Formula, Space group, experimental value, Theory, Formation energy from the elements [eV per atom]
KCuSc2S4, Cmcm, -, r2SCAN meta-GGA, -1.76
tetragonal YRu2Sb2, I4/mmm, -, r2SCAN meta-GGA, -0.47
SrCa2Te3, P-3m1, -, r2SCAN+rVV10, -1.96
orthorhombic Cs2CoPt2Se4, Fmmm, -, r2SCAN+rVV10, -0.76
trigonal Sc2Zr3N4, P-3m1, -, r2SCAN meta-GGA, -1.85
Ba3BiFe2O9, P-3m1, -, r2SCAN+U, -2.16
monoclinic K3Rh2IrO6, C2/m, -, r2SCAN meta-GGA, -1.23
Mg7Ag12Ga, R3m, -, r2SCAN meta-GGA, -0.15
monoclinic KCu4F8, C2/m, -, r2SCAN meta-GGA, -1.89
Na5P3O10·6H2O, P-1, formation enthalpy -6194.8 kJ/mol for Na5P3O10(H2O)6 (298.15 K), r2SCAN+rVV10, -1.76
β′-Eu2Mo3O12, -, -, r2SCAN meta-GGA, -2.51
Rb2SrCeS4, P2/m, -, r2SCAN+rVV10, -1.98
monoclinic Y6BSe3S2, C2/m, -, r2SCAN meta-GGA, -1.94
cubic Hf3Cu, Pm-3n, -, r2SCAN meta-GGA, 0.08
orthorhombic MgFe2Al10, Cmcm, -, r2SCAN meta-GGA, -0.12
rhombohedral KNa2NpI6, R3, -, r2SCAN+rVV10, -1.46
hexagonal Y3AgAl3Si2, P-62m, -, r2SCAN meta-GGA, -0.64
Fe2SnCl8, C2/m, -, r2SCAN+U+rVV10, -1.02
C17H11BrN2, P-1, -, r2SCAN+rVV10, 0.05
monoclinic NaCuMnSe3, P21/m, -, r2SCAN meta-GGA, -0.73
tetragonal HfTi3Fe4, P4/mmm, -, r2SCAN meta-GGA, -0.17
rhombohedral In3P, R-3m, -, r2SCAN+rVV10, -0.10
tetragonal LaRu2Sb2, P4/nmm, -, r2SCAN meta-GGA, -0.61
cubic Cu6BeSnS8, F-43m, -, r2SCAN meta-GGA, -0.44
rhombohedral Ag7PdF12, R-3, -, r2SCAN meta-GGA, -1.25
monoclinic SbP3Se9, Cc, -, r2SCAN+rVV10, -0.01
hexagonal Na3GdMn3O3(AsO4)3, P63/m, -, r2SCAN+U, -2.10
cubic Y12Cu6Ga, Im-3, -, r2SCAN meta-GGA, -0.22
monoclinic Sr3MoN4, C2/c, -, r2SCAN meta-GGA, -1.12
orthorhombic Ag3Te2Se, Immm, -, r2SCAN meta-GGA, -0.03
monoclinic C9H5FN2O3, P21/c, -, r2SCAN+rVV10, -0.12
rhombohedral CrMoF6, R-3, -, r2SCAN+U, -2.92